Calculated properties

DFT (PBEsol) run on Zn2Cd2S3Se in Cmm2, +1.2% uniaxial strain parallel to [010] (remark: doubtful) finished: static relative permittivity = 10